Computed values

Q: What does HSE06 give for a single H trapped at an O vacancy in amorphous Sn–Zn–O with an Sn:Zn cation ratio of 1:1 (average over sites) (remark: a learned potential made the glass; not checked against measurements; only 4 of 12 sites gave a value)?
A: The E_a,min of a single metal-to-metal H hop, q = +1 is 1.16 eV.

Q: What does HISS give for interstitial O in amorphous In-Ga-Zn oxide (In:Ga:Zn = 5:1:6) (mean over sites) (remark: a learned potential made the glass; not checked against measurements; it may sooner change its charge at some sites; a lower hop is often missed)?
A: The lowest single-hop barrier (charge -2, the spare oxide ion moves on) is 0.82 eV.

Task: estimate the DD-PBE0 result for interstitial H in amorphous Ga-Sn oxide (Ga:Sn = 1:1) (mean over sites) (remark: a learned potential made the glass; not checked against measurements).
Answer: smallest single-jump barrier for the proton to move to another O, charge +1 0.69 eV

Q: What does DD-PBE0 give for H interstitial in amorphous In-La-O (In:La = 5:1) (average over sites) (remark: a learned potential made the glass; not checked against measurements; a larger cell would probably lower r2SCAN's barrier at some sites)?
A: The E_a,min of the single hop from H on metal to hydroxyl, q = -1 is 1.19 eV.

Task: estimate the DD-PBE0 result for an O vacancy in amorphous In-Hf-Zn oxide (In:Hf:Zn = 3:1:2) (mean over sites) (remark: a learned potential made the glass; not checked against measurements).
Answer: lowest single-step vacancy migration energy, charge state +2 0.54 eV

Q: What does HSE06 (relaxed in HSE06) give for interstitial Cl in amorphous In-Ga-Zn oxide (In:Ga:Zn = 2:1:1) (mean over sites) (remark: a learned potential made the glass; not checked against measurements; a lower hop is often missed; one hop doesn't show how mobile it is; the sites that gave a value needn't be typical)?
A: The lowest Cl hopping barrier, q = -1 is 1.64 eV.

Task: estimate the HSE06 result for interstitial Cl in amorphous InGaZnO4 of low density (5.53 g/cm³) (mean over sites) (remark: a learned potential made the glass; not checked against measurements; a lower hop is often missed; one hop doesn't show how mobile it is).
Answer: lowest Cl hopping barrier, q = -1 1.00 eV

Q: What does HSE06 give for Cl at an interstitial site in amorphous In-Ga-Zn oxide (In:Ga:Zn = 1:1:4 at. ratio) (average over sites) (remark: a learned potential made the glass; not checked against measurements; a lower hop is often missed; one hop doesn't show how mobile it is)?
A: The lowest Cl hopping barrier, q = -1 is 1.54 eV.

Q: What does HSE06 give for H interstitial in amorphous In-Ti-O (In:Ti = 5:1) (average over sites) (remark: a learned potential made the glass; not checked against measurements; only 6 of 18 sites gave a value)?
A: The E_a,min of the single hop from H on metal to hydroxyl, q = -1 is 0.99 eV.

Q: What does HSE06 (relaxed in HSE06) give for F on O's site in amorphous In-Ga-Zn oxide (In:Ga:Zn = 4:2:3) (mean over sites) (remark: a learned potential made the glass; not checked against measurements; a lower hop is often missed; one hop doesn't show how mobile it is)?
A: The lowest F hopping barrier, q = +1 is 1.67 eV.

Task: estimate the HSE06 result for a-InGaZnO (In:Ga:Zn = 2:3:1) with one O atom replaced by F (average over sites) (remark: a learned potential made the glass; not checked against measurements; a lower hop is often missed; one hop doesn't show how mobile it is).
Answer: lowest F hopping barrier, q = +1 1.57 eV

Q: What does HSE06 give for interstitial H in non-crystalline In2O3 (mean over 17 sites with 3 In around the hydroxyl's O) (remark: a learned potential made the glass; not checked against measurements)?
A: The smallest single-jump barrier for the proton to move to another O, charge +1 is 0.61 eV.